According to r2SCAN, the (101̄0) surface of Al₃Ca₃Sn₂Zn (P6̄2m, No. 189) (slab thickness = 6.3 Å) has a surface energy σ of 0.87 J m-2.